crystal	space group	system	measured	method	remark	result
Cd2HgSeTe2	P3m1, #156	Te-site As (AsTe) (next to 3 Cd and 1 Hg), with 12.5% arsenic	-	DFT-r2SCAN	-	lattice constant a 4.492 Å; lattice constant c 11.13 Å; average distance from the impurity site to the 4 nearest atoms 2.577 Å; volume change per atom -2.251 %
Hg3SeTe2	I-4m2, #119	Se-site S (SSe), sublattice concentration 1/5	-	PBE+D3(BJ)	doubtful: it includes the strain energy of another functional's geometry	substitutional energy -0.06 eV
Ge2NbO8Ti	C222, #21	-	-	DFT-HSE06	-	largest local spin magnetic moment μ_spin 0.578 Bohr magnetons
orthorhombic B2Ru	-	(100) slab, 4.3 Å thick	-	PW91	doubtful: it includes the strain energy of another functional's geometry	specific surface energy 2.71 J/m²
Ge2NiPt	Pmc2_1, #26	(010) slab, 12.1 Å thick	-	r2SCAN+rVV10	-	work function Φ 4.82 eV
CuO	P4_2/mmc, #131	(101) slab, 7.7 Å thick	-	SevenNet-0 (machine-learned potential)	-	specific surface energy 0.60 J/m²
PtFeCo3Ni3	C2/m	-	-	revPBE	-	theoretical energy band gap 0.00 eV
theta-Al2O3	C2/m, #12	(100) slab, 11.6 Å thick	Al2O3 (phase not stated): mean surface energy = 0.905 J/m² (polycrystal)	DFT-PBE	-	specific surface energy 0.61 J/m²
Br2CrGaS2	Pmm2, #25	Ga-site Hg (HgGa), with 25% mercury	-	rev-vdW-DF2	-	total spin moment per cell 11 Bohr magnetons; largest local spin magnetic moment μ_spin 2.752 Bohr magnetons
MnP-type IrSi	Pnma	-	-	DFT-PBE	-	electronic DOS in a window of about ±0.2 eV centered on the Fermi energy 0.396 states/eV per atom
F2Mg	Imma, #74	Mg-site Bi (BiMg), sublattice concentration 1/8	-	DFT-PBE	-	total spin moment per cell 1 Bohr magnetons; largest local spin magnetic moment μ_spin 0.435 Bohr magnetons
Ga3Al3AsP5	Cm	-	-	DFT-r2SCAN	doubtful: it includes the strain energy of another functional's geometry	enthalpy of mixing ΔH_mix from the P1 end members GaAlAs2 and GaAlP2 3.358 meV/atom